SrY<sub>2</sub>O<sub>2</sub> in I4/mmm, wavelength: 1550, thickness: 10 by DFT-PBEsol → difference in reflectivity between polarization directions at a wavelength of 1550 nm 64 points
Ca3Au in Pnma by r2SCAN+rVV10 → difference in reflectivity between polarization directions at a wavelength of 1550 nm 3 points